Simulation summary

Task: estimate the HSEsol result for the (010) face of ZnHg₂S₃ (Cmc2₁, orthorhombic) (slab thickness = 3.5 Å) (remark: doubtful: it includes the strain energy of another functional's geometry).
Answer: surface energy per unit area 0.23 J/m²

Q: What does LDA give for Pd₂TeSe₆ (P-31m, trigonal)?
A: The electronic DOS in a window of about ±0.2 eV centered on the Fermi energy is 0.455 states/eV per atom.

Task: estimate the r²SCAN result for the (100) face of ordered W₀.₅Mo₀.₅C (Imm2, orthorhombic) (slab thickness = 5.8 Å).
Answer: surface energy per unit area 3.78 J/m²

Task: estimate the HISS result for AlIn₄P₂As₃ (Cm, monoclinic).
Answer: calculated smallest direct gap 1.466 eV and hole effective mass (harmonic mean over directions) 0.198 m_0